First-principles data

Calculations on In4GaSb5 (space group Imm2) with SOGGA11 yield a formation energy of 0.04 eV atom⁻¹. Calculations on As4 Ge1 Hf1 Sn2 (space group Cm, #8) with WC (remark: doubtful: it includes the strain energy of another functional's geometry) yield a formation energy of 0.04 eV atom⁻¹. Calculations on Pb2 Si3 Sn3 (space group Amm2, #38) with r2SCAN+SOC yield a formation energy of 0.25 eV atom⁻¹. Calculations on Cu1 Mg1 Zn2 (space group Cmmm, #65) with hybrid DFT (HSE06) (remark: doubtful: it includes the strain energy of another functional's geometry) yield a formation energy of -0.04 eV atom⁻¹. Calculations on Cd3 Rh1 Sc1 Zn1 (space group R3m, #160) with PET-OMAD-S (machine-learned potential) yield a formation energy of -0.16 eV atom⁻¹. Calculations on Al1 P1 S2 Se1 (space group C2/m, #12) with PBEsol+D3 (remark: doubtful: it includes the strain energy of another functional's geometry) yield a formation energy of -0.52 eV atom⁻¹. Calculations on Ag2 Ge1 Hg1 S2 Te2 (space group C2, #5) with PBEsol+D3(BJ) yield a formation energy of -0.13 eV atom⁻¹. With BEEF-vdW, we obtain for Hf4 S1 Se7 (space group P3m1, #156) a formation energy of -1.37 eV atom⁻¹. Calculations on Hf1 Nb1 O6 W1 (space group P1, #1) with DFT (PBEsol) yield a formation energy of -2.23 eV atom⁻¹. Calculations on Ga2 N1 Sc6 (space group Fm-3m, #225) with OFR2 (remark: doubtful: it includes the strain energy of another functional's geometry) yield a formation energy of -0.82 eV atom⁻¹. Measurements on P2 Zn1 (phase not stated) find a formation enthalpy of -0.3513 eV/atom (298 K). Calculations on P2 Zn1 (space group P-3m1, #164) with hybrid DFT (HSE06) (remark: doubtful: it includes the strain energy of another functional's geometry) yield a formation energy of 0.18 eV atom⁻¹. Calculations on Ni2 Si2 Sr1 (space group I4/mmm, #139) with DFT (r2SCAN) yield a formation energy of -0.56 eV atom⁻¹. With MACE-MPA-0 (machine-learned potential), we obtain for Ag2 Cu1 Pt3 (space group P-3m1, #164) a formation energy of -0.08 eV atom⁻¹. Calculations on Co3 Ir1 La2 Ti4 (space group Amm2, #38) with DFT (PBEsol) yield a formation energy of -0.36 eV atom⁻¹. Calculations on Nb3Te (space group Pm-3n) with DFT-LDA yield a formation energy of -0.26 eV atom⁻¹. With hybrid DFT (HSE06), we obtain for LiLa2FeO6 (space group R-3) (remark: not the ground state) a formation energy of -2.54 eV atom⁻¹. Calculations on Ga3 W1 (space group Pmm2, #25) with MACE-MPA-0 (machine-learned potential) yield a formation energy of 0.13 eV atom⁻¹. Calculations on Zr2Zn2GaSn (space group P-6m2) with optPBE-vdW yield a formation energy of -0.33 eV atom⁻¹. With DFT (r2SCAN), we obtain for Ba1 F1 Sc1 Te2 (space group P4/mmm, #123) a formation energy of -2.42 eV atom⁻¹. With DFT (PBEsol), we obtain for AuTi2As3 (space group P-4m2) a formation energy of -0.56 eV atom⁻¹. When Hf1 Si1 (Pnma) is measured, the formation enthalpy is -142 kJ/mol (298 K). With rSCAN, we obtain for Hf1 Si1 (space group Cmcm, #63) (remark: doubtful: it includes the strain energy of another functional's geometry) a formation energy of -0.86 eV atom⁻¹. With DFT (r2SCAN), we obtain for Cd8 Se5 Te3 (space group P3m1, #156) a formation energy of -0.67 eV atom⁻¹. Calculations on As2 Cl1 F1 O6 Ti1 (space group P3, #143) with rVV10 (remark: doubtful: it relaxed to a cell whose proportions differ from the given one's by over 8%) yield a formation energy of -1.80 eV atom⁻¹. With DFT (PBEsol), we obtain for Al4 In1 N5 (space group R-3m, #166) a formation energy of -1.00 eV atom⁻¹.